Simulation summary

When CoCp(CO)2 adsorbed on bare NiSi(010), in the setting Pnma, whose b is the shortest axis (undissociated, 0.89 molecules/nm²) is calculated with r2SCAN+rVV10 (remark: partly dissociated, with a bond stretched by over 18%; the thin slab distorts; the surface is metastable, as it has a lower form), the largest adsorption-induced change in C-H bond length is 0.020 Å.